V3B2 (P4/mbm) by RPBE//rev-vdW-DF2 (remark: not checked against measurements) → formation enthalpy at 298 K including harmonic vibrational contributions -0.725 eV atom⁻¹
zinc blende gallium(III) arsenide, point defect Cu_{Ga}, most favourable atomic arrangement for each defect charge by HSE06 → hydrostatic strain-induced shift in formation energy for charge state q = -2 at ΔV/V = -1.5%, with E_F at the valence band maximum -22 meV, hydrostatic strain-induced shift in formation energy for charge state q = -2 at ΔV/V = +1.5%, with E_F at the valence band maximum 19 meV, formation energy shift for q = -2 at E_F = E_V under -2% in-plane biaxial strain on (001), energetically preferred orientation -208 meV, formation energy shift for q = -2 at E_F = E_V under +2% in-plane biaxial strain on (001), energetically preferred orientation -256 meV, formation enthalpy change of the defect in charge state -2 with uniaxial loading along [110] to -1% strain, preferred orientation, Fermi energy at the valence-band edge -128 meV, formation enthalpy change of the defect in charge state -2 with uniaxial loading along [110] to +1% strain, preferred orientation, Fermi energy at the valence-band edge -61 meV
BPSG oxide with atomic ratios B/Si = 3/14 and P/Si = 2/14 (simulation cell Si28B6P4O75), reaction P-O + H2 → P-H + H-O of one molecule with one P-O bond, one representative bond, r = 1.56 Å, attacked atom P (neighbors O ×4), leaving atom O (neighbors P ×1, Si ×1, bond angle 143°) by transition-state theory on r2SCAN+rVV10 (remark: not checked against measurements; the glass is a bond-switching model; other bonds change too; the highest of 2 saddles; the H passes by way of another atom; a higher saddle may lie on the way; no tunnelling or back reaction) → log10 of the pre-exponential factor in s⁻¹ at 25 °C, including the zero-point contribution 13.1, base-10 logarithm of the unimolecular rate constant in s⁻¹ for reaction of the pre-reactive complex at 400 °C -1.5, log10 of the reaction rate per bond in s⁻¹ at 400 °C, in equilibrium with the gas at 1 bar -10.1, log10 of the pre-exponential factor in s⁻¹ at 400 °C, including the zero-point contribution 12.6, base-10 logarithm of the unimolecular rate constant in s⁻¹ for reaction of the pre-reactive complex at 900 °C 4.3, log10 of the reaction rate per bond in s⁻¹ at 900 °C, in equilibrium with the gas at 1 bar -3.0
otherwise clean Ge(001)-2×1, strained by +1.5% in its plane, reaction H* + H* → H2(g) (recombinative desorption) at neighbouring atoms of two dimers in one row (Ge-H and Ge-H), 2.64 nm² cell by HSE06-D3(BJ)//r2SCAN+rVV10 (remark: r2SCAN+rVV10 missed its lab check on barriers) → barrier height 1.66 eV, reverse barrier from the adsorbed products 0.77 eV
one Sn adatom on unsupported graphene with a double vacancy whose 4 dangling bonds are each capped by one H by RPBE on r2SCAN+rVV10 geometries (remark: not checked against measurements) → out-of-plane migration barrier through the layer from the landing site 2.57 eV
*CH2CHCH2 + *O → *CH2CCH2 + *OH on Mo(111) by RPBE//rev-vdW-DF2 → activation energy relative to the separately adsorbed reactants 1.22 eV
clean (110) surface of W, reaction N2H4 → NH2* + NH2* (dissociative adsorption), 1.13 nm² surface cell by r2SCAN+rVV10 → zero-point energy correction to the activation energy from the adsorbed state -0.11 eV, ZPE correction to the transition state energy, referenced to the separated reactants -0.03 eV, ZPE correction to the adsorption energy of the unreacted adsorbed state 0.09 eV, ΔZPE of reaction (separated reactants → product) -0.04 eV
F on O's site in amorphous In2O3, at an O site originally bonded to In at 2.09 Å, In at 2.14 Å, In at 2.17 Å, Fermi level at the conduction band minimum, against ½F2 and ½O2 by DD-PBE0 (remark: a learned potential made the glass; not checked against measurements; one site in one model) → energy of formation for charge state +1 -1.67 eV
gas-phase reaction Al(C2H5)3 + HI → Al(C2H5)2I + C2H6 by transition-state theory with Eckart tunneling on PW6B95-D3(BJ)//ωB97X-D3(BJ) (remark: the same calculation in ωB97M-V missed its lab check on rates; overstated, as the saddle lies below the reactants) → common logarithm of the high-pressure limiting rate coefficient in cm³ molecule⁻¹ s⁻¹ at 100 °C -12.5, common logarithm of the high-pressure limiting rate coefficient in cm³ molecule⁻¹ s⁻¹ at 200 °C -12.7, common logarithm of the high-pressure limiting rate coefficient in cm³ molecule⁻¹ s⁻¹ at 300 °C -12.8, common logarithm of the high-pressure limiting rate coefficient in cm³ molecule⁻¹ s⁻¹ at 400 °C -12.8
single Li atom on freestanding pristine monolayer 1H-WS2 by HSE06+rVV10 on r2SCAN+rVV10 geometries (remark: not checked against measurements) → out-of-plane migration barrier through the layer from the landing site 4.49 eV
gaseous ReMe(CO)5 by ωB97M-V//PBE0-D3(BJ) → spin multiplicity of the ground state 1
t-phase ZrO2 (P42/nmc) with 6.25% Dy (cation-site basis) and 1.56% compensating O vacancies (O-site basis), stress-free, Zr30Dy2O63 SQS supercell, one configuration by r2SCAN+rVV10 → average Bader charge per Dy atom 2.22 e, average Bader charge per Zr atom 2.69 e, average Bader charge per O atom -1.35 e
gas-phase bond fission of WSCl yielding WCl + S by CCSD(T)//ωB97X-D3(BJ) (remark: not checked against measurements) → D_0 5.58 eV
gas-phase dissociative electron attachment e⁻ + SiMe2(CF3) → SiMe(CF3) + CH3⁻ by PBE0-D3(BJ)//ωB97X-D3(BJ) (remark: not checked against measurements) → E_th (thermochemical, 0 K) 2.94 eV
amorphous Al2O3 with 7.2 OH per nm², reaction O-H* + MoO2Cl2 → O-MoO2Cl* + HCl at a full inhibitor layer of acetylacetone (enol) (bound by Hacac + OH* → C5H7O2* + H2O; 3.6 per nm²), 1.11 nm² cell, gas at 10 Pa by transition-state theory on rev-vdW-DF2//r2SCAN+rVV10 (remark: not checked against measurements; one patch of a glass that a learned potential made; the slab has a lower form; with estimated vibrations) → base-10 logarithm of the per-site net rate in s⁻¹ at 250 °C, assuming no competing reactions -9.2, base-10 logarithm of the per-site net rate in s⁻¹ at 400 °C, assuming no competing reactions -7.3, base-10 logarithm of the per-site net rate in s⁻¹ at 550 °C, assuming no competing reactions -6.0
dissociation of W(CO)2(N2)⁺ into W(CO)2⁺ and N2 in the gas phase by ωB97M-V//ωB97X-D3(BJ) (remark: not checked against measurements; unsure, as CCSD(T) disagrees; a ground state's spin is unsure) → ΔE_diss(0 K) 1.08 eV